Experimentally, CuAlGeS4 (tetragonal) has a density of 3.4 g/cm³ (calculated from lattice parameters, X-ray). According to r²SCAN+rVV10, CuAlGeS4 [I-4] has a ρ of 3.50 g cm⁻³, an energy relative to competing phases of -5 meV per atom and a cohesive energy (E$_{coh}$) of 4.19 eV/atom.
At the r²SCAN level, Sr$_2$Ca$_2$Sb$_2$O [I4/mmm, no. 139] shows a shear modulus μ of 35 GPa and a Young's modulus E of 85 GPa.